Simulation summary

r²SCAN gives AgInScSn in Pmmm a real part of the dielectric constant at a wavelength of 633 nm of -11 and an imaginary part of the relative permittivity at 633 nm of 27.
r²SCAN predicts that Pd5Y3 in P-62m has a real part of the dielectric constant at a wavelength of 633 nm of 0.62 and an imaginary part of the relative permittivity at 633 nm of 17.
r²SCAN predicts that Au2Pd3Sc2 in C2/m has a real part of the dielectric constant at a wavelength of 633 nm of 4.2 and an imaginary part of the relative permittivity at 633 nm of 16.
r²SCAN gives Ba2PtRhSn4 in Amm2 a real part of the dielectric constant at a wavelength of 633 nm of 2.7 and an imaginary part of the relative permittivity at 633 nm of 11.